crystal	system	theory	remark	result
hexagonal La2O3	Mo_{i} defect	hybrid DFT (HSE06)	a lower state may be missing; less sure for a partly filled d or f shell; r2SCAN misplaces the host's 4f levels; a charge may not be stable; the host's gap may be too narrow; this method missed its lab check	charge-state transition level (+3/+2) referenced to the VBM 2.99 eV; charge-state transition level (+3/+2) under the CBM 2.29 eV; charge-state transition level (+2/+1) referenced to the VBM 3.09 eV; charge-state transition level (+2/+1) under the CBM 2.18 eV
vacancy on an inner site of N in free-standing monolayer MoSi2N4	-	rev-vdW-DF2	such values missed their lab check	charge-state transition level (+1/0) referenced to the VBM 0.55 eV; donor ionization energy (+1/0) 1.21 eV; vacuum-referenced (+1/0) charge transition level -5.03 eV; acceptor ionization energy (0/-1) 1.38 eV; charge-state transition level (0/-1) under the CBM 0.39 eV; vacuum-referenced (0/-1) charge transition level -4.20 eV